Calculated properties

Crystal, Space group, Case, Theory, Remark, Result
monoclinic Sb₃AsS₆, P2₁/m, "bismuth-for-sulfur substitution (site 3 of 6), 1 of 24 replaced", r2SCAN+D3(BJ), -, lattice parameter a 11.44 angstrom; cell length b 3.767 angstrom; c lattice constant 12.14 angstrom; mean nearest-neighbor distance dNN of the dopant site 2.976 angstrom; change in average atomic volume 2.561 %
triclinic Mo₄Se₆TeS, P1, -, HSE06+D3(BJ), -, mean atomic volume 20 A^3/atom
orthorhombic Ca₂Zn₃Ge, Pmc2₁, -, DFT (LDA), -, density of states within about 0.4 eV of the Fermi energy 0.367 states/eV per atom
Al4AsSb3, P3m1, -, PBEsol+D3(BJ), doubtful: it includes the strain energy of another functional's geometry, ΔEf -0.1 eV atom⁻¹